{"formula": "BiSbF₈", "sg": "P2₁/m", "xc": "r²SCAN+D4", "computed smallest direct gap [eV]": 4.39}
{"formula": "RhTeCl", "sg": "C2/m", "xc": "r²SCAN+rVV10", "ΔH_f [eV/atom]": -0.7}
{"formula": "Bi₂PtCs₂", "sg": "Cmcm", "xc": "HSE06 hybrid DFT", "computed electronic band gap [eV]": 0.9}
{"formula": "Ga₄Be₃Ir₄Nb₄", "sg": "P4̄3m", "xc": "r2SCAN meta-GGA", "net magnetization [μB per atom]": 0.0}
{"formula": "Ti2NiIr", "sg": "Fm-3m", "xc": "r2SCAN meta-GGA", "mean atomic volume [A^3/atom]": 14}
{"formula": "Al₄MnKCsO₉", "sg": "Cmcm", "xc": "r²SCAN+U", "max. atomic moment [Bohr magnetons]": 2.63, "magnetization [T]": 0.00, "energy of the lowest non-ferromagnetic order relative to the ferromagnetic state [meV per magnetic atom]": -2}
{"formula": "BiNb₂Ti", "sg": "Ama2", "xc": "r2SCAN meta-GGA", "mean atomic volume [A^3/atom]": 19}
{"formula": "Be₅K₂H₁₂", "sg": "P1", "case": "spin-paired calculation", "xc": "r2SCAN meta-GGA", "mean atomic volume [A^3/atom]": 11}
{"formula": "Tc₂NbZr", "sg": "Fm3̄m", "xc": "r2SCAN meta-GGA", "computed electronic band gap [eV]": 0.0}
{"formula": "Sc2CS", "sg": "P63/mmc", "xc": "r2SCAN meta-GGA", "density [g/cm^3]": 3.62, "E_coh [eV/atom]": 6.20, "DOS(E_F) [per eV per atom]": 0.015}
{"formula": "K₃HS", "sg": "P2₁/m", "xc": "r²SCAN+rVV10", "net magnetization [μB per atom]": 0.0}
{"formula": "Co₃Mn", "sg": "Pmmn", "xc": "r2SCAN meta-GGA", "ΔH_f [eV/atom]": 0.1}